Calculated properties

Q: What does binary-encounter-Bethe (BEB) theory on G0W0 levels//ωB97X-D3(BJ) give for gaseous ZnH(SiMe3) (name: hydrido(trimethylsilyl)zinc) (remark: not checked against measurements)?
A: The total electron-impact ionization cross section at 10 eV is 0.309 Å², the total electron-impact ionization cross section at 12 eV is 1.08 Å², the total electron-impact ionization cross section at 15 eV is 3.00 Å², the total electron-impact ionization cross section at 20 eV is 7.06 Å², the total electron-impact ionization cross section at 30 eV is 12.5 Å² and the total electron-impact ionization cross section at 50 eV is 16.4 Å².

Q: What does r2SCAN meta-GGA give for Ge on Ti's site in TiSi2 (Cmcm)?
A: The Bader charge on Ge is 0.04 e, the local magnetic moment on Ge is 0 Bohr magnetons, the defect relaxation volume is 10.2 Å3 and the shortest Ge-Si interatomic distance is 2.54 angstrom.

Task: estimate the HSE06-D3(BJ)//r²SCAN+rVV10 result for the reaction O-AlMe2* + N2O → O-AlMe(OMe)* + N2 (oxidant's insertion; following O-H* + AlMe3 → O-AlMe2* + CH4; the grafted Al is bonded to one O and one OH of the surface) on hydroxylated α-Al2O3(0001), with 15.3 bridging OH per nm² (1.37 nm² cell) (remark: not checked against measurements).
Answer: adsorption energy prior to reaction, negative for binding -0.35 eV, ΔE$_{rxn}$ from the separated reactants to the separated products -3.30 eV, energy of reaction from isolated reactants to isolated products, at the best site identified -3.56 eV, pre-desorption reaction energy, from separated reactants to adsorbed products -3.50 eV and energy cost of desorbing the gaseous product from the surface 0.20 eV

Q: What does r2SCAN meta-GGA give for interfacial Mo at coincident Rh(111)/TiN(001) (one solute atom per 1.00 nm², matched at 16:11 surface cells, rotated by 4.3°, TiN strained by 2.4% and -0.8%) (remark: not checked against measurements; an idealized interface, with no sites tried inside the TiN; the host has moments that may be an artifact)?
A: The fracture-surface segregation energy of a solute in Rh, from a bulk substitutional site to the Rh fracture surface, negative if bound is -0.31 eV.

Q: What does PBEsol ΔSCF on HSE06 geometries give for a Si atom (bonded to 1 H at 1.49 Å, 2 Si at 2.35 to 2.36 Å and 1 Ge at 2.40 Å; bonded to the added H; 1.5 Å into the Si0.75Ge0.25 from the Si0.75Ge0.25/SiO2 interface at the channel's upper face) at a Si vacancy with added H (charge 0; spin moment 1 μB; 2.7 Å into the Si0.75Ge0.25 from the Si0.75Ge0.25/SiO2 interface at the channel's upper face) in a stack of HfO$_2$/SiO$_2$/Si$_{0.75}$Ge$_{0.25}$(001) (channel strained to Si) (remark: atoms' shifts narrowly missed their lab check; one small model of the interface; the alloy is an ordered stand-in; the frozen core made Si's shifts 12% too large in test molecules)?
A: The Si 2p core-level shift in the initial-state approximation, with respect to the same atom in the absence of the defect is -0.26 eV and the final-state contribution to the Si 2p core-level shift relative to the same atom without the defect is 0.14 eV.

Task: estimate the ωB97M-V//r²SCAN+rVV10 result for the reaction SiH2Cl* + H* → SiH2* + HCl(g) (elimination from an adsorbed fragment; the group's Cl leaves with the other site's H) at the two atoms of one dimer (Ge-SiH2Cl and Ge-H) on otherwise H-covered Ge(001)-2×1 (2.56 nm² cell) (remark: not checked against measurements; the path's product lies well above the lowest).
Answer: E$_{rxn}$ to fully separated products 2.76 eV, reaction energy ΔE before by-product desorption, products adsorbed 2.53 eV and energy cost of desorbing the gaseous product from the surface 0.23 eV

Q: What does rev-vdW-DF2 give for an ordered monolayer of the phosphonic acid C4H11O3P (R-PO(OH)2 → RPO3H* + ½ H2, R = butyl) on clean TiC(100) surface (3.57 molecules per nm², 1 per cell) (remark: not checked against measurements)?
A: The grafting energy per molecule from the vapour onto the ungrafted surface (favourable when negative) is -2.06 eV, the monolayer formation energy per unit area from the uncoated surface and the gas (negative if favourable) is -7.4 eV/nm² and the φ (uncoated substrate) is 4.68 eV.

Task: estimate the r²SCAN+rVV10 result for the reaction ZnEt* → Zn* + Et* (further dissociation; following ZnEt2 → ZnEt* + Et*; the grafted Zn is bonded to three Rh of the surface) on pristine Rh(111) surface (0.99 nm² cell) (remark: r2SCAN+rVV10's magnetism here may be an artefact).
Answer: ZPE correction to the barrier -0.03 eV and ΔE$_{ZPE}$ of the reaction -0.03 eV

Task: estimate the DD-PBE0 on HSE06 geometries result for the O self-interstitial complexed with Zr at the Hf position (O$_\text{i}$–Zr$_\text{Hf}$) in monoclinic hafnium oxide (P2$_1$/c, No. 14) (charge +1, spin 1/2, about C1 symmetry, nucleus: Zr with 8 O at 2.10 to 2.29 Å, part of the defect, 2.18 Å from the atom with the most spin) (remark: this charge is never the stable one).
Answer: local spin population from Voronoi analysis -0.014 electrons

Task: estimate the r²SCAN+rVV10 result for one NH3 molecule in SiN:H (Si-rich, amorphous, H content 13 at.%, model Si$_{52}$N$_{56}$H$_{16}$) (at one cell's lowest site, centred 1.93 Å from the nearest atom of the undisturbed glass, closest contact N to H 1.88 Å, at rest) (remark: the glass is a bond-switching model; for the intact gas, which may also react with the glass).
Answer: ω$_{harm}$ of the guest (highest mode, fixed host) 3550 cm-1, 2nd largest harmonic wavenumber of the guest species with the host immobilized 3510 cm-1, 3rd highest harmonic eigenfrequency of the guest with the glass immobilised 3410 cm-1, 4th highest harmonic vibrational wavenumber of the guest in the rigid glass 1640 cm-1, 5th highest harmonic vibrational wavenumber of the guest in the rigid glass 1610 cm-1 and 6th highest harmonic vibrational wavenumber of the guest in the rigid glass 1080 cm-1

Task: estimate the collision theory for hard spheres 5 Å across result for the gas-phase insertion MoCl4 + SiHCl → Mo(SiHCl2)Cl3 (remark: not checked against measurements; no saddle was found, and the real rate may be far lower; may be far slower at low pressure).
Answer: log10 k$_∞$ at 100 °C (upper limit, k$_∞$ in cm³ molecule⁻¹ s⁻¹) -9.5, log10 k$_∞$ at 200 °C (upper limit, k$_∞$ in cm³ molecule⁻¹ s⁻¹) -9.5, log10 k$_∞$ at 300 °C (upper limit, k$_∞$ in cm³ molecule⁻¹ s⁻¹) -9.4 and log10 k$_∞$ at 400 °C (upper limit, k$_∞$ in cm³ molecule⁻¹ s⁻¹) -9.4

Task: estimate the HSE06 ΔSCF on r²SCAN geometries result for Ti on Zr's site next to Y on Zr's site in monoclinic ZrO2 (P21/c) (charge -1, atom: O with 1 Ti at 1.82 Å, 1 Zr at 2.18 Å and 1 Y at 2.26 Å, 1.8 Å from the defect) (remark: such values missed their lab check).
Answer: O 1s BE shift referenced to the same crystallographic site in the pristine host -0.11 eV and ΔE$_B$(O 1s) relative to the perfect-crystal O site average -0.36 eV